| Formula | Symmetry | Theory | Calculated min. direct gap [eV] |
|---|---|---|---|
| CsNO3 | Pmmn, orthorhombic | r²SCAN | 3.73 |